Computed values

Crystal; System; Functional; Remark; Result
bare W(110); "reaction Zr(NMe2)4 → Zr(NMe2)3* + NMe2* (Zr(NMe2)4 = tetrakis(dimethylamido)zirconium) at a full inhibitor layer of butanethiol (bound by BuSH → C4H9* + S* + ½ H2; 2.7 per nm²), 1.48 nm² cell, gas at 10 Pa"; transition-state theory on optB88-vdW//r²SCAN+rVV10; "not checked against measurements; from a constrained structure, not a true saddle; the inhibitors move aside, over an unknown barrier; the product can fall back, so it assumes a further step that takes 1 s; the top may be a constrained point on the way into the layer; with estimated vibrations"; "log10 of the net rate per site in s⁻¹, ignoring competing reactions (150 °C) -7.7; log10 of the net rate per site in s⁻¹, ignoring competing reactions (250 °C) -10.2; log10 of the net rate per site in s⁻¹, ignoring competing reactions (350 °C) -11.8"
a-InGaZnO (In:Ga:Zn = 3:1:2); "O atom (bonded to 2 In and 2 Zn; 3.00 Å from the defect) at interstitial H (charge -1; as H on metal; nearest metals In at 1.7 Å, Zn at 2.4 Å, Zn at 2.4 Å, Zn at 2.5 Å and In at 2.8 Å)"; HSE06 on r²SCAN geometries; "such values missed their lab check; a learned potential made the glass; usually not the lowest form at this charge"; quadrupole coupling C_Q of ¹⁷O -2.11 MHz
gas-phase dissociative electron attachment e⁻ + GaMe(Me-amd) → GaMe + Me-amd⁻; Me-amd: N,N'-dimethylacetamidinato; ωB97M-V//ωB97X-D3(BJ); not checked against measurements; thermochemical threshold energy at 0 K 0.50 eV
isolated neutral F–Te atom pair; lowest electronic state found, spin-unrestricted; scalar-relativistic r²SCAN; -; "net number of unpaired spins (1.1 Å apart) 1; net number of unpaired spins (1.2 Å apart) 1; net number of unpaired spins (1.3 Å apart) 1; net number of unpaired spins (1.4 Å apart) 1; net number of unpaired spins (1.5 Å apart) 1; net number of unpaired spins (1.6 Å apart) 1"